Simulation summary

According to PET-MAD (a learned potential), Tl hopping along C(for Si¹⁺)-O-Si⁴⁺ at a Si(110)/SiO2 interface, model A (across 33: Si-O-Si 160°) at -4.5% strain has an E$_{f}$ (relative to the atom in c-Si) of 0.161 eV and a reaction energy ΔE for the diffusion step of 2.16 eV. According to r2SCAN (our DFT code, unrelaxed), the Ga_Ge substitutional defect with 1 Ti, 2 Ge and 2 Si nearest neighbors at site 1 in plane 1 of Si$_{0.5}$Ge$_{0.5}$/a-Ti$_{0.33}$(Si,Ge)0.67 interface sample 4 has a segregation energy with respect to a bulk site of -0.807 eV and a change in electron Schottky barrier height of 0.117 eV. According to PET-MAD (a learned potential), a Σ3(112) grain boundary in Cu with O in hole 1 and C in hole 2 has a segregation energy per defect of -0.448 eV, a grain boundary energy of -0.262 J m⁻² and a grain-boundary free volume of 0.682 Å. At the r2SCAN level, Al for Si in plane 2 (site 1, with 4 Si as neighbours) at a contact of amorphous Ti0.50Si0.50 on Si, sample 14 shows a dopant-induced volume change of -2.62 Å³, an energy change remaining after removal of the dopant of 0.00011 eV and a residual volume change after dopant removal (absolute value) of 0.10 Å³. At the BEEF-vdW (Quantum ESPRESSO) level, chemisorbed oxygen on Nb(110) with +2% lattice strain shows an adsorption energy ΔE_O at θ = 1/4 ML of -4.93 eV, an energy of adsorption of additional oxygen from 1/4 up to 1/2 monolayer coverage of -4.65 eV, a work function shift at 1/4 ML coverage of -0.09 eV and an O–surface stretching frequency at 1/4 ML of 457 cm-1. According to r2SCAN, the Ru (10$\bar{1}$1) GB + C interstitial (site #2) has a segregation energy per defect of -0.726 eV, a grain boundary energy of -0.311 J m⁻², a grain-boundary free volume of 0.479 Å and a specific resistance AR of 0.7439 fΩ m². At the PET-MAD (a learned potential) level, a Σ5 twist (100) grain boundary in Cu with C in hole 1 and S for its roomy atom shows a segregation energy per defect of -0.864 eV, a grain boundary energy of -0.0469 J m⁻² and a grain-boundary free volume of 0.779 Å. At the HSE06 (our DFT code, free layers: 2, layers: 6) level, chemisorbed oxygen on Zr(0001) with +4% lattice strain shows an adsorption energy ΔE_O at θ = 1/4 ML of -6.42 eV and a work function shift at 1/4 ML coverage of -0.34 eV. At the PET-MAD (a learned potential) level, a Σ19(116) grain boundary in Cu with C in hole 1 and C in hole 2 shows a segregation energy per defect of -0.176 eV, a grain boundary energy of 0.642 J m⁻² and a grain-boundary free volume of 0.422 Å. At the r2SCAN (VASP, on a learned potential's structure, coarse mesh) level, a Ru (11$\bar{2}$3) grain boundary with S at interstitial site 1 and C at interstitial site 2 shows a segregation energy per defect of -1.55 eV and a grain boundary energy of 0.109 J m⁻². According to PET-MAD (a learned potential), O$_{2}$ on an O-precovered, Ru(0001)-supported Cu monolayer (3/8 ML O, remote from the pair) has an activation energy for O$_{2}$ dissociation of 0.00 eV and a dissociative ΔE$_{ads}$ of O$_{2}$ of -2.60 eV. At the PET-MAD (a learned potential) level, O/Ir(1 ML)/Pd/Cu(111) (ε = +4.2%) shows an adsorption energy ΔE_O at θ = 1/4 ML of -3.50 eV, an energy of adsorption of additional oxygen from 1/4 up to 1/2 monolayer coverage of -2.47 eV, an oxygen adsorption energy for the coverage step from 1/2 to 1 ML of -0.553 eV and an O–surface stretching frequency at 1/4 ML of 580 cm-1.